Simulation summary

Hf₂TaC (C222₁)
functional: r²SCAN
formation energy: -0.45 eV/atom

Tl₂YCuSe₃ (P6₃/mmc)
functional: r2SCAN+rVV10
volume: 26.3 Å³/atom

MnCo (P4/nmm)
functional: r²SCAN
magnetic moment: 0.00 μB/atom

Nb₃Mn₅Al₂ (I4/m), double counting: fixed, bands: r2scan, kelvin: 600
functional: r2SCAN+DMFT at 600 K with a fixed double counting, paramagnetic
paramagnet's gap by DMFT: 0.0 eV
paramagnet's largest lasting local moment along one axis by DMFT: 0.98 μB
largest instantaneous local moment along one axis by DMFT: 2.14 μB

(201̄)-oriented In₂AlTe₃ surface (C2/m)
functional: r2SCAN+rVV10
surface energy: 0.12 J/m2

Hf₂₅Te₅₂ (R3̄)
functional: rev-vdW-DF2
formation energy: -0.76 eV/atom

LaIrCl (P4/nmm)
functional: r2SCAN+rVV10
density: 8.91 g/cm³
energy above competing phases: 175 meV/atom
cohesive energy: 5.92 eV/atom
states at Fermi level: 0.42 per eV per atom

GaRuNbO₆ (P1̄)
functional: r²SCAN
volume: 10.6 Å³/atom